Computed values

We ran PBEsol on P substituting for Cu at the coincidence interface of Al-terminated θ-CuAl2(001) with Ti(0001) (1 solute per 1.08 nm², 3:15 surface unit cell match, twist angle 15°, Ti strain 0.1% and -3.6%) (remark: not checked against measurements; an idealized interface, with no sites tried inside the Ti; the partner has distorted; the interface was relaxed in a higher electronic state; the solute relaxes over 1 Å off that site) and found that its energy change on moving the solute from a substitutional site in bulk CuAl<sub>2</sub> to the most stable segregation site is -1.75 eV.

We ran RPBE on Cl substitution for Al at the Al-terminated θ-CuAl<sub>2</sub>(001) ∥ N-terminated WC-type TaN(0001) CSL interface (one solute per 1.08 nm² of interface, lattice-matched at 3:15 surface cells with a 15° twist, mismatch strain of 0.1% and -3.7% taken up by TaN) (remark: not checked against measurements; an idealized interface, with no sites tried inside the TaN; may depend strongly on the coverage; the solute relaxes over 1 Å off that site) and found that its energy change on moving the solute from a substitutional site in bulk CuAl<sub>2</sub> to the most stable segregation site is -1.67 eV.